Calculated properties

DFT-PBEsol run on delafossite silver indium oxide, -1% uniaxial strain along [11-20] finished: energy relative to the unstrained cell = 0.606 meV/atom, uniaxial stress, positive in tension = -1.332 GPa
PBEsol+D3 run on Mg2Cd3Se5 (space group No. 119), +0.5% biaxial strain in the (001) plane finished: energy relative to the unstrained cell = 0.154 meV/atom, mean in-plane stress, positive in tension = 0.178 GPa
DFT-PBEsol run on cubic double perovskite strontium aluminum niobate, +1% biaxial strain in the (001) plane finished: energy relative to the unstrained cell = 2.271 meV/atom, mean in-plane stress, positive in tension = 3.321 GPa
PET-OMat-S (machine-learned potential) run on CsAcSeTe (space group No. 160), -1.6% uniaxial strain along [0001] finished: energy relative to the unstrained cell = 1.040 meV/atom, uniaxial stress, positive in tension = -0.491 GPa
r²SCAN+D3(BJ)-ATM run on TeSe3O (space group No. 1), +1% biaxial strain in the (010) plane finished: energy relative to the unstrained cell = 0.310 meV/atom, mean in-plane stress, positive in tension = 0.181 GPa
DFT-r2SCAN run on Al2GeS (space group No. 122), -1.5% biaxial strain in the (110) plane finished: energy relative to the unstrained cell = 4.679 meV/atom, mean in-plane stress, positive in tension = -2.312 GPa
r²SCAN+D3(BJ) run on Hf2PtSe3STe2 (space group No. 8), +3% biaxial strain in the (001) plane finished: energy relative to the unstrained cell = 16.90 meV/atom, mean in-plane stress, positive in tension = 3.442 GPa
DFT-PBEsol run on Ga5Al2As4Sb3 (space group No. 160), -1% biaxial strain in the (10-10) plane finished: energy relative to the unstrained cell = 1.822 meV/atom, mean in-plane stress, positive in tension = -1.214 GPa
GFN1-xTB (tight binding) run on GaAl2BP4 (space group No. 160), -1.2% biaxial strain in the (0001) plane finished: energy relative to the unstrained cell = 3.093 meV/atom, mean in-plane stress, positive in tension = -2.182 GPa
GFN1-xTB (tight binding) run on Al2PAs (space group No. 115), -1.2% uniaxial strain along [001] finished: energy relative to the unstrained cell = 0.567 meV/atom, uniaxial stress, positive in tension = -0.694 GPa
DFT-r2SCAN run on Cu2Ga2STe3 (space group No. 5), +1% biaxial strain in the (001) plane finished: energy relative to the unstrained cell = 1.541 meV/atom, mean in-plane stress, positive in tension = 0.978 GPa
DFT-r2SCAN run on chalcopyrite CuBSe2, +0.5% biaxial strain in the (001) plane finished: energy relative to the unstrained cell = 0.358 meV/atom, mean in-plane stress, positive in tension = 0.678 GPa
DFT-PBEsol run on Rb2Ag2SeTe (space group No. 187), -3% biaxial strain in the (10-10) plane finished: energy relative to the unstrained cell = 9.142 meV/atom, mean in-plane stress, positive in tension = -1.646 GPa
DFT-r2SCAN run on matlockite-type BaFCl (space group P4/nmm), +3.6% shear strain between [001] and [110] finished: energy relative to the unstrained cell = 2.007 meV/atom, shear stress = 0.765 GPa
MACE-MPA-0 (machine-learned potential) run on Gd3GaO (space group No. 221), -2.4% uniaxial strain along [001] (remark: not the ground state) finished: energy relative to the unstrained cell = 5.290 meV/atom, uniaxial stress, positive in tension = -3.265 GPa
DFT-PBEsol run on BCT-zinc oxide, +2.4% uniaxial strain along [001], other dimensions held finished: energy relative to the unstrained cell = 3.961 meV/atom, uniaxial stress, positive in tension = 5.456 GPa